Within HSE06, K3NbS4 (space group Pnma) is found to have a high-frequency dielectric constant ε∞ of 3.63, a RI of 1.90, a double refraction of 0.039, a reflectivity below the band gap of 0.097 and an electronic polarisability of 25.5 Å³ per formula unit.
CdZnTe2 (space group #156) was studied in r²SCAN+rVV10 and r²SCAN, where its wavenumber of the most intense infrared band equals 160 1/cm, its IIR of the strongest band equals 247 km/mol, its total IR intensity equals 506 km/mol and its maximum polar-mode LO frequency ωLO equals 196 1/cm.
Within r²SCAN+rVV10 and r²SCAN, KZnSb (space group P-6m2) is found to have a maximum longitudinal piezoelectric coefficient e33* of 0.17 C/m2, a piezoelectric coefficient d33 maximized over crystal orientation of 2.6 pC/N, a maximum shear piezoelectric coefficient d of 5.3 pC/N, an absolute value of the hydrostatic piezoelectric charge coefficient of 0.0 pC/N, a longitudinal g_max of 19.5 mV m/N and a largest electromechanical coupling k_t² of 0.2 %.
Within r²SCAN, the S(2p) photoemission peak of wurtzite-kesterite copper zinc silicon sulfide (reference: 2H-TaS2, in space group 194) is found to have a core-level binding energy referenced to the VBM of 162.34 eV, a core-level shift of 1.53 eV, an initial-state component of the XPS chemical shift of 0.79 eV and a screening correction to the initial-state core-level shift of 0.74 eV.
Within r²SCAN, PrAu2Si2 (space group #139) is found to have a maximum phonon wavenumber of 422 1/cm, a phonon band centre of 160 1/cm, a Debye temperature θD from the average phonon frequency of 307 K, a largest phonon DOS gap of 83 1/cm, a vibrational energy at 0 K of 29.8 meV atom⁻¹ and an isochoric specific heat capacity (298 K) of 0.197 J g⁻¹ K⁻¹.
Within r²SCAN, copper niobate (space group #12) (remark: without LO-TO splitting) is found to have a highest-frequency Γ mode without LO–TO splitting of 866 1/cm.
Holes in SrO2 (space group I4/mmm) was studied in HSE06 + spin-orbit coupling, where its maximum power factor per unit relaxation time (PF/τ) at 300 K equals 19 ×10¹⁰ W/(m K² s), its maximum power factor per unit relaxation time (PF/τ) at 600 K equals 49 ×10¹⁰ W/(m K² s) and its maximum power factor per unit relaxation time (PF/τ) at 900 K equals 76 ×10¹⁰ W/(m K² s).
Within r²SCAN and r²SCAN+rVV10, C6H4Cu2N2S2 (space group #40) (remark: signs depend on the cell's orientation) is found to have a lattice contribution to the linear electro-optic coefficient r13 of 0.60 pm/V, a lattice contribution to the linear electro-optic coefficient r51 of -0.47 pm/V, a lattice contribution to the linear electro-optic coefficient r33 of -1.24 pm/V, a lattice contribution to the linear electro-optic coefficient r23 of -0.10 pm/V and a lattice contribution to the linear electro-optic coefficient r42 of -0.14 pm/V.
BaGeIrO6 (space group #149) (at 300 K) was studied in r²SCAN, where its frequency at 50% cumulative lattice thermal conductivity for 100 nm grains equals 67 1/cm and its frequency at 90% cumulative lattice thermal conductivity for 100 nm grains equals 243 1/cm.
Within r²SCAN, YAlTiO5 (space group #55) (at 300 K) is found to have a median MFP of heat-carrying phonons of 40 nm, a v_median of heat-carrying phonons of 4.1 km s⁻¹ and a median τ of heat-carrying phonons of 8.4 ps.
Within HSE06 + spin-orbit coupling, valence-band holes in Sr2CaIn2As4 (space group #12) is found to have a thermoelectric power (TEP) at 900 K with doping of 1e+18 per cubic centimetre of 126 uV/K, a thermoelectric power (TEP) at 900 K with doping of 1e+19 per cubic centimetre of 421 uV/K, a thermoelectric power (TEP) at 900 K with doping of 1e+20 per cubic centimetre of 246 uV/K and a thermoelectric power (TEP) at 900 K with doping of 1e+21 per cubic centimetre of 96 uV/K.
Within HSE06 + spin-orbit coupling, β-KBiSe2 is found to have a conductivity-to-relaxation-time ratio (undoped, a direction, 900 K) of 0.024 ×10¹⁸ per Ω m s and an intrinsic electrical conductivity in the c direction divided by the relaxation time at 900 K of 0.0017 ×10¹⁸ per Ω m s.
Zr6O11 (space group #25) was studied in r²SCAN (remark: signs depend on the cell's orientation), where its second-order nonlinear coefficient d31 equals -25.1 pm/V, its second-order nonlinear coefficient d32 equals 24.0 pm/V and its second-order nonlinear coefficient d33 equals -1.15 pm/V.
Within r²SCAN, NdIrGe (space group #62) is found to have a superconducting transition temperature for μ* = 0.10 without 4f moments of 2.9 K and a superconducting transition temperature for μ* = 0.16 without 4f moments of 1.3 K.
Within r²SCAN, BaMgO2 (space group P3121) (at 600 K) is found to have a frequency at 50% cumulative lattice thermal conductivity for 100 nm grains of 51 1/cm and a frequency at 90% cumulative lattice thermal conductivity for 100 nm grains of 356 1/cm.
Electrons as charge carriers in Sm2O2Se (space group #164) was studied in HSE06, where its thermoelectric power (TEP) at 600 K with doping of 1e+18 per cubic centimetre equals -577 uV/K, its thermoelectric power (TEP) at 600 K with doping of 1e+19 per cubic centimetre equals -380 uV/K, its thermoelectric power (TEP) at 600 K with doping of 1e+20 per cubic centimetre equals -192 uV/K and its thermoelectric power (TEP) at 600 K with doping of 1e+21 per cubic centimetre equals -66 uV/K.